compound, space group, case, method, remark, result
GaIn3Se4, "R3m, rhombohedral", +1% biaxial strain in the (0001) plane, rev-vdW-DF2, -, cell volume per atom 28.9 Å3/atom
ZrHfSi2As2, "P4mm, tetragonal", on the lattice of HfZrGe2As2, r2SCAN, -, calculated energy band gap 0.00 eV
yttrium pyrosilicate (Y2Si2O7), "Fd-3m, cubic", -, HSE06, -, calculated smallest valence-to-conduction band gap at the same k-point 6.806 eV
YGa, Cmcm, -1% uniaxial strain along [100], r2SCAN, -, calculated energy band gap 0.00 eV
NaNCO, "R3m, rhombohedral", at 8 GPa, CHGNet 0.3.0 (machine-learned potential), without LO-TO splitting, highest-frequency Γ mode without LO–TO splitting 2270 cm-1
TaHf2S2Se4, "P3m1, trigonal", -0.8% uniaxial strain along [0001], MS-PBEl, -, D(E) averaged from about 0.2 eV below to about 0.2 eV above EF 0.294 states/eV per atom
iridium pernitride (IrN2), "P21/c, monoclinic", -1% uniaxial strain along [010], r2SCAN, -, cell volume per atom 9.2 Å3/atom
Co5Al4, "I4/mmm, tetragonal", on the lattice of Fe4Co5, r2SCAN, -, C33 267.4 GPa; C44 162.4 GPa; maximum site-projected spin moment 1.601 Bohr magnetons; isotropic Poisson ratio (VRH) 0.267; polycrystalline longitudinal sound velocity 7.214 km/s; aggregate shear-wave velocity VS 4.068 km/s
CoPtSr2Si2, "P-4m2, tetragonal", +0.8% biaxial strain in the (001) plane, r2SCAN, -, cell volume per atom 24.0 Å3/atom
BiLi, "P63/mmc, hexagonal", -, WC, doubtful: it includes the strain energy of another functional's geometry, E_form -0.20 eV per atom
SnH3Cl, Cmc21, at 1 GPa, LDA, -, hole conductivity effective mass (directional harmonic mean) 1.354 m_e
Sn4Ge2S3Te3, "P2/m, monoclinic", -, PET-MAD-S 1.6 (machine-learned potential), -, arithmetic mean of the Voigt and Reuss shear moduli 22.00 GPa; polycrystalline Young's modulus (Hill) 56.00 GPa; isotropic Poisson ratio (VRH) 0.273; polycrystalline longitudinal sound velocity 3.565 km/s; aggregate shear-wave velocity VS 1.994 km/s; elastic Debye temperature θD 219.0 K